1. gaseous TaCl4(NMe2), name: tetrachloro(dimethylamido)tantalum: ωB97X-D3(BJ) zero-point energy E<sub>ZP</sub> 2.399 eV
2. gaseous n-C6H14⁺, doublet, cation of: hexane: ωB97X-D3(BJ) zero-point energy E<sub>ZP</sub> 5.052 eV
3. gaseous GeCl(OMe), name: chloro(methoxo)germanium: ωB97X-D3(BJ) zero-point energy E<sub>ZP</sub> 1.178 eV, smallest harmonic wavenumber 20 cm^-1, maximum harmonic vibrational wavenumber 3144 cm^-1
4. gaseous GaCl2(NH2)⁺, doublet, cation of: amidodichlorogallium: ωB97X-D3(BJ) zero-point energy E<sub>ZP</sub> 0.731 eV, smallest harmonic wavenumber 122 cm^-1, maximum harmonic vibrational wavenumber 3535 cm^-1
5. gaseous SiHI, name: iodosilylene: ωB97X-D3(BJ) zero-point energy E<sub>ZP</sub> 0.200 eV
6. gaseous CF3CO⁻, singlet, anion of: trifluoroacetyl radical: ωB97X-D3(BJ) zero-point energy E<sub>ZP</sub> 0.522 eV, smallest harmonic wavenumber 66 cm^-1, maximum harmonic vibrational wavenumber 1652 cm^-1
7. gaseous PHCl, name: chlorohydridophosphorus: ωB97X-D3(BJ) zero-point energy E<sub>ZP</sub> 0.240 eV
8. gaseous Si(O)MeF⁺, doublet, cation of: fluoro(methyl)oxosilicon: ωB97X-D3(BJ) zero-point energy E<sub>ZP</sub> 1.157 eV, smallest harmonic wavenumber 53 cm^-1, maximum harmonic vibrational wavenumber 3164 cm^-1
9. gaseous GaMe2(StBu)⁻, doublet, anion of: (tert-butanethiolato)dimethylgallium: ωB97X-D3(BJ) zero-point energy E<sub>ZP</sub> 5.285 eV
10. gaseous SnOF⁺, singlet, cation of: fluorooxotin: ωB97X-D3(BJ) (remark: a ground state's spin is unsure) zero-point energy E<sub>ZP</sub> 0.118 eV
11. gaseous Hf(NMe2)3(NEtMe), name: tris(dimethylamido)(ethylmethylamido)hafnium: ωB97X-D3(BJ) zero-point energy E<sub>ZP</sub> 9.680 eV
12. gaseous Mo(PMe3)2⁻, sextet, anion of: bis(trimethylphosphine)molybdenum: ωB97X-D3(BJ) (remark: a ground state's spin is unsure; more diffuse functions might bind the anion more; the ion is at best metastable) zero-point energy E<sub>ZP</sub> 6.214 eV